First-principles data

YPtIn in P-62m, r2SCAN structure by r2SCAN -> ρλ along the a axis at constant λ 21.2 ×10⁻¹⁶ Ω m², (ρ₀λ)_c, constant mean free path 9.58 ×10⁻¹⁶ Ω m², resistivity-mean free path product ρλ in the constant-λ approximation (from the orientationally averaged conductivity) 15.1 ×10⁻¹⁶ Ω m²
CaCu2Si2 in I4/mmm, No. 139 by TASK (remark: not checked against measurements) -> ρλ along the a axis at constant λ 14.0 ×10⁻¹⁶ Ω m², (ρ₀λ)_c, constant mean free path 10.1 ×10⁻¹⁶ Ω m², product of bulk resistivity and electron mean free path, averaged over current directions, with constant mean free path 12.4 ×10⁻¹⁶ Ω m²
ZrCo6Ge6 in P6/mmm, No. 191, r²SCAN geometry by LAK -> ρλ along the a axis at constant λ 30.0 ×10⁻¹⁶ Ω m², (ρ₀λ)_c, constant mean free path 7.45 ×10⁻¹⁶ Ω m², resistivity-mean free path product ρλ in the constant-λ approximation (from the orientationally averaged conductivity) 14.9 ×10⁻¹⁶ Ω m²
MoPt2 in Immm, No. 71, relaxed using the r2SCAN functional, a the shortest axis and c the longest by r2SCAN with spin–orbit coupling (remark: the lattice has imaginary phonons at 295 K in one or more functionals) -> ρλ along the a axis at constant λ 5.22 ×10⁻¹⁶ Ω m², product of bulk resistivity and electron mean free path for current along b, with constant mean free path 11.6 ×10⁻¹⁶ Ω m², (ρ₀λ)_c, constant mean free path 17.6 ×10⁻¹⁶ Ω m², resistivity-mean free path product ρλ in the constant-λ approximation (from the orientationally averaged conductivity) 8.96 ×10⁻¹⁶ Ω m²
La2Au in Pnma, No. 62, r²SCAN geometry, b < a < c setting by r2SCAN with spin–orbit coupling -> ρλ along the a axis at constant λ 19.9 ×10⁻¹⁶ Ω m², product of bulk resistivity and electron mean free path for current along b, with constant mean free path 16.5 ×10⁻¹⁶ Ω m², (ρ₀λ)_c, constant mean free path 48.3 ×10⁻¹⁶ Ω m², resistivity-mean free path product ρλ in the constant-λ approximation (from the orientationally averaged conductivity) 22.8 ×10⁻¹⁶ Ω m²
ZrPtAl in P-62c, r2SCAN structure by PBEsol -> ρλ along the a axis at constant λ 42.7 ×10⁻¹⁶ Ω m², (ρ₀λ)_c, constant mean free path 11.9 ×10⁻¹⁶ Ω m², resistivity-mean free path product ρλ in the constant-λ approximation (from the orientationally averaged conductivity) 22.9 ×10⁻¹⁶ Ω m²
LaNiBN in P4/nmm, No. 129, r²SCAN geometry by r2SCAN -> ρλ along the a axis at constant λ 10.1 ×10⁻¹⁶ Ω m², (ρ₀λ)_c, constant mean free path 19.6 ×10⁻¹⁶ Ω m², resistivity-mean free path product ρλ in the constant-λ approximation (from the orientationally averaged conductivity) 12.1 ×10⁻¹⁶ Ω m²
Sr5Al9 in R-3m, r2SCAN structure by r2SCAN with spin–orbit coupling -> ρλ along the a axis at constant λ 18.9 ×10⁻¹⁶ Ω m², (ρ₀λ)_c, constant mean free path 88.5 ×10⁻¹⁶ Ω m², resistivity-mean free path product ρλ in the constant-λ approximation (from the orientationally averaged conductivity) 25.6 ×10⁻¹⁶ Ω m²
Cs in Fm-3m, r2SCAN structure by LAK -> ρ₀λ figure of merit in the constant-mean-free-path approximation 31.6 ×10⁻¹⁶ Ω m²
C15b MgCu4Sn, r²SCAN geometry by PBEsol -> ρ₀λ figure of merit in the constant-mean-free-path approximation 22.1 ×10⁻¹⁶ Ω m²
CaGa2Al2 in I4/mmm, No. 139, r²SCAN geometry by r2SCAN -> ρλ along the a axis at constant λ 15.3 ×10⁻¹⁶ Ω m², (ρ₀λ)_c, constant mean free path 31.9 ×10⁻¹⁶ Ω m², resistivity-mean free path product ρλ in the constant-λ approximation (from the orientationally averaged conductivity) 18.5 ×10⁻¹⁶ Ω m²
Li2PtSb in F-43m, No. 216, r²SCAN geometry by HSE06 -> ρ₀λ figure of merit in the constant-mean-free-path approximation 11.6 ×10⁻¹⁶ Ω m²
Y3Pd4 in R-3, No. 148, r²SCAN geometry by r2SCAN with spin–orbit coupling -> ρλ along the a axis at constant λ 27.6 ×10⁻¹⁶ Ω m², (ρ₀λ)_c, constant mean free path 23.1 ×10⁻¹⁶ Ω m², resistivity-mean free path product ρλ in the constant-λ approximation (from the orientationally averaged conductivity) 25.9 ×10⁻¹⁶ Ω m²
Ba5Ga5Pb in P-6m2, No. 187, r²SCAN geometry by LAK -> ρλ along the a axis at constant λ 34.8 ×10⁻¹⁶ Ω m², (ρ₀λ)_c, constant mean free path 43.4 ×10⁻¹⁶ Ω m², resistivity-mean free path product ρλ in the constant-λ approximation (from the orientationally averaged conductivity) 37.2 ×10⁻¹⁶ Ω m²
Cs5Hg19 in I4/m, No. 87, r²SCAN geometry by r2SCAN -> ρλ along the a axis at constant λ 38.0 ×10⁻¹⁶ Ω m², (ρ₀λ)_c, constant mean free path 72.1 ×10⁻¹⁶ Ω m², resistivity-mean free path product ρλ in the constant-λ approximation (from the orientationally averaged conductivity) 45.1 ×10⁻¹⁶ Ω m²
half-Heusler MgAuSn by LAK (remark: not checked against measurements) -> ρ₀λ figure of merit in the constant-mean-free-path approximation 11.9 ×10⁻¹⁶ Ω m²
LaNiSn in Pnma, r2SCAN structure, axes b < c < a by HSE06 -> ρλ along the a axis at constant λ 19.3 ×10⁻¹⁶ Ω m², product of bulk resistivity and electron mean free path for current along b, with constant mean free path 20.3 ×10⁻¹⁶ Ω m², (ρ₀λ)_c, constant mean free path 33.7 ×10⁻¹⁶ Ω m², resistivity-mean free path product ρλ in the constant-λ approximation (from the orientationally averaged conductivity) 22.9 ×10⁻¹⁶ Ω m²
LaSn2 in Cmmm, No. 65, relaxed using the r2SCAN functional, a the shortest axis and b the longest by PBEsol -> ρλ along the a axis at constant λ 14.5 ×10⁻¹⁶ Ω m², product of bulk resistivity and electron mean free path for current along b, with constant mean free path 28.6 ×10⁻¹⁶ Ω m², (ρ₀λ)_c, constant mean free path 18.2 ×10⁻¹⁶ Ω m², resistivity-mean free path product ρλ in the constant-λ approximation (from the orientationally averaged conductivity) 18.8 ×10⁻¹⁶ Ω m²
Ca3Ir4Ge4 in I-43m, r2SCAN structure by r2SCAN -> ρ₀λ figure of merit in the constant-mean-free-path approximation 30.4 ×10⁻¹⁶ Ω m²
TaRhSi in Pnma, r2SCAN structure, axes b < a < c by PBEsol -> ρλ along the a axis at constant λ 59.3 ×10⁻¹⁶ Ω m², product of bulk resistivity and electron mean free path for current along b, with constant mean free path 39.4 ×10⁻¹⁶ Ω m², (ρ₀λ)_c, constant mean free path 54.6 ×10⁻¹⁶ Ω m², resistivity-mean free path product ρλ in the constant-λ approximation (from the orientationally averaged conductivity) 49.6 ×10⁻¹⁶ Ω m²
CrB-type CaSi in Cmcm by r2SCAN with spin–orbit coupling (remark: not checked against measurements) -> ρλ along the a axis at constant λ 31.5 ×10⁻¹⁶ Ω m², product of bulk resistivity and electron mean free path for current along b, with constant mean free path 53.4 ×10⁻¹⁶ Ω m², (ρ₀λ)_c, constant mean free path 21.7 ×10⁻¹⁶ Ω m², product of bulk resistivity and electron mean free path, averaged over current directions, with constant mean free path 31.0 ×10⁻¹⁶ Ω m²
NaBa2O in Cmme, No. 67, relaxed using the r2SCAN functional, a the shortest axis and b the longest by r2SCAN (remark: without dispersion, so weakly bound layers or chains may lie too far apart) -> ρλ along the a axis at constant λ 39.9 ×10⁻¹⁶ Ω m², product of bulk resistivity and electron mean free path for current along b, with constant mean free path 32.6 ×10⁻¹⁶ Ω m², (ρ₀λ)_c, constant mean free path 48.3 ×10⁻¹⁶ Ω m², resistivity-mean free path product ρλ in the constant-λ approximation (from the orientationally averaged conductivity) 39.3 ×10⁻¹⁶ Ω m²
ε-Au3In, a < b setting by RPBE (remark: not checked against measurements) -> ρλ along the a axis at constant λ 8.36 ×10⁻¹⁶ Ω m², product of bulk resistivity and electron mean free path for current along b, with constant mean free path 9.49 ×10⁻¹⁶ Ω m², (ρ₀λ)_c, constant mean free path 11.7 ×10⁻¹⁶ Ω m², product of bulk resistivity and electron mean free path, averaged over current directions, with constant mean free path 9.66 ×10⁻¹⁶ Ω m²
Y4RuCd in F-43m, No. 216, r²SCAN geometry by r2SCAN with spin–orbit coupling -> ρ₀λ figure of merit in the constant-mean-free-path approximation 64.5 ×10⁻¹⁶ Ω m²